{"formula": "YCu4", "sg": "I4/mmm", "xc": "BEEF-vdW", "density of states N(E) averaged over approximately E_F ± 0.2 eV [states/eV per atom]": 0.430}
{"formula": "ZrV3C4", "sg": "R-3m", "case": "(11-20) surface, 7.5 Å film", "xc": "HSE06", "density of states N(E) averaged over approximately E_F ± 0.2 eV [states/eV per atom]": 0.324}
{"formula": "tetragonal Mg2Sc2Pd(1 1 0) surface", "sg": "I4/mmm", "case": "9.2 Å film", "xc": "optB88-vdW", "remark": "doubtful", "density of states N(E) averaged over approximately E_F ± 0.2 eV [states/eV per atom]": 0.781}
{"formula": "Sc4Zr5", "sg": "I4/mmm", "case": "(110) surface, 13.5 Å film", "xc": "PBEsol", "density of states N(E) averaged over approximately E_F ± 0.2 eV [states/eV per atom]": 1.598}
{"formula": "orthorhombic Nb2CN", "sg": "Cmc2_1", "xc": "MS-B86bl", "density of states N(E) averaged over approximately E_F ± 0.2 eV [states/eV per atom]": 0.505}
{"formula": "V5Mo2", "sg": "C2/m", "case": "(100) surface, 9.0 Å film", "xc": "vdW-DF2", "density of states N(E) averaged over approximately E_F ± 0.2 eV [states/eV per atom]": 1.068}
{"formula": "rhombohedral AgCu6(11-20) surface", "sg": "R-3", "case": "6.8 Å film", "xc": "TM", "density of states N(E) averaged over approximately E_F ± 0.2 eV [states/eV per atom]": 0.353}
{"formula": "Sc2Au4ZnGa", "sg": "R-3m", "xc": "HSE06", "density of states N(E) averaged over approximately E_F ± 0.2 eV [states/eV per atom]": 0.378}
{"formula": "hexagonal Al5Si(10-10) surface", "sg": "P-62m", "case": "8.4 Å film", "xc": "r²SCAN+rVV10", "density of states N(E) averaged over approximately E_F ± 0.2 eV [states/eV per atom]": 0.418}
{"formula": "orthorhombic Ni2InSn2(1 0 0) surface", "sg": "Pmmn", "case": "4.4 Å film", "xc": "r2SCAN", "density of states N(E) averaged over approximately E_F ± 0.2 eV [states/eV per atom]": 0.628}
{"formula": "orthorhombic LaPt3Al2(1 1 0) surface", "sg": "Cmcm", "case": "19.0 Å film", "xc": "SCAN+rVV10", "density of states N(E) averaged over approximately E_F ± 0.2 eV [states/eV per atom]": 0.461}
{"formula": "orthorhombic MnFe3Co2", "sg": "Cmmm", "xc": "PBEsol", "density of states N(E) averaged over approximately E_F ± 0.2 eV [states/eV per atom]": 0.784, "spin polarisation of the electronic states near the Fermi level [%]": 48.30, "maximum atom-resolved spin moment [μB]": 2.664}
{"formula": "rhombohedral NiTe", "sg": "R3m", "case": "free-standing 2D crystal, 1 layer", "xc": "r²SCAN+rVV10+SOC", "density of states N(E) averaged over approximately E_F ± 0.2 eV [states/eV per atom]": 0.817}
{"formula": "CoPt2O6", "case": "film, in (10-10) orientation,, about 13 Å thick (on the ordered crystal's own axes)", "xc": "PBEsol", "density of states N(E) averaged over approximately E_F ± 0.2 eV [states/eV per atom]": 0.730, "spin polarisation of the electronic states near the Fermi level [%]": -13.85, "maximum atom-resolved spin moment [μB]": 2.572}
{"formula": "orthorhombic SrNiGe2(1 0 0) surface", "sg": "Cmmm", "case": "6.2 Å film", "xc": "PBEsol", "density of states N(E) averaged over approximately E_F ± 0.2 eV [states/eV per atom]": 0.562}
{"formula": "Ti2InGa", "sg": "P4/mmm", "case": "(110) surface, 4.1 Å film", "xc": "PBEsol", "density of states N(E) averaged over approximately E_F ± 0.2 eV [states/eV per atom]": 2.295}
{"formula": "tetragonal ZrW4Mo5(1 0 1) surface", "sg": "P4/mmm", "case": "6.2 Å film", "xc": "PBEsol", "remark": "doubtful", "density of states N(E) averaged over approximately E_F ± 0.2 eV [states/eV per atom]": 0.918}
{"formula": "cubic V2CrMn(1 1 0) surface", "sg": "Fm-3m", "case": "6.1 Å film", "xc": "PBEsol", "density of states N(E) averaged over approximately E_F ± 0.2 eV [states/eV per atom]": 1.298}
{"formula": "orthorhombic RuPd5GeSi2(1 1 0) surface", "sg": "Amm2", "case": "3.5 Å film", "xc": "PBEsol", "density of states N(E) averaged over approximately E_F ± 0.2 eV [states/eV per atom]": 0.495}
{"formula": "rhombohedral Co2Al3(10-11) surface", "sg": "R-3m", "case": "9.4 Å film", "xc": "HSE12", "density of states N(E) averaged over approximately E_F ± 0.2 eV [states/eV per atom]": 0.178, "spin polarisation of the electronic states near the Fermi level [%]": 23.60, "maximum atom-resolved spin moment [μB]": 1.884}
{"formula": "Fe2IrRh6", "sg": "C2/m", "case": "(001) surface, 19.3 Å film", "xc": "r2SCAN", "density of states N(E) averaged over approximately E_F ± 0.2 eV [states/eV per atom]": 1.171, "spin polarisation of the electronic states near the Fermi level [%]": 13.89, "maximum atom-resolved spin moment [μB]": 3.420}
{"formula": "Al", "case": "film, in (0001) orientation,, about 14 Å thick", "xc": "rMS-RPBEl", "remark": "doubtful", "density of states N(E) averaged over approximately E_F ± 0.2 eV [states/eV per atom]": 0.419}
{"formula": "tetragonal ordered Sn0.5Ge3.5C(1 0 0) surface", "sg": "I-4m2", "case": "3.7 Å film", "xc": "PBEsol", "remark": "doubtful", "density of states N(E) averaged over approximately E_F ± 0.2 eV [states/eV per atom]": 0.263}
{"formula": "monoclinic Au4Ag5In", "sg": "C2/m", "xc": "SG4", "remark": "doubtful", "density of states N(E) averaged over approximately E_F ± 0.2 eV [states/eV per atom]": 0.255}
{"formula": "orthorhombic Ti2Mo2CN", "sg": "Imm2", "xc": "r2SCAN", "density of states N(E) averaged over approximately E_F ± 0.2 eV [states/eV per atom]": 0.746}
{"formula": "Si3C", "sg": "Cmcm", "xc": "rev-vdW-DF2", "density of states N(E) averaged over approximately E_F ± 0.2 eV [states/eV per atom]": 0.101}
{"formula": "cubic HfZrRuRh(1 1 0) surface", "sg": "F-43m", "case": "6.9 Å film", "xc": "r²SCAN+rVV10+SOC", "remark": "doubtful", "density of states N(E) averaged over approximately E_F ± 0.2 eV [states/eV per atom]": 0.557}
{"formula": "tetragonal Pd7In(1 0 0) surface", "sg": "I4/mmm", "case": "7.8 Å film", "xc": "vdW-DF-cx", "density of states N(E) averaged over approximately E_F ± 0.2 eV [states/eV per atom]": 1.320}
{"formula": "TaZn8", "sg": "I4/mmm", "case": "(100) surface, 12.3 Å film", "xc": "PBEsol", "density of states N(E) averaged over approximately E_F ± 0.2 eV [states/eV per atom]": 0.375}
{"formula": "monoclinic Au5Zn2(1 0 0) surface", "sg": "C2/c", "case": "12.7 Å film", "xc": "PBEsol", "density of states N(E) averaged over approximately E_F ± 0.2 eV [states/eV per atom]": 0.338}
{"formula": "hexagonal Sc2Fe3Al(10-10) surface", "sg": "P6_3/mmc", "case": "4.3 Å film", "xc": "r2SCAN", "density of states N(E) averaged over approximately E_F ± 0.2 eV [states/eV per atom]": 0.818, "spin polarisation of the electronic states near the Fermi level [%]": -28.98, "maximum atom-resolved spin moment [μB]": 2.744}
{"formula": "tetragonal BaScSn(1 0 0) surface", "sg": "P4/nmm", "case": "5.0 Å film", "xc": "PBEsol", "density of states N(E) averaged over approximately E_F ± 0.2 eV [states/eV per atom]": 1.813}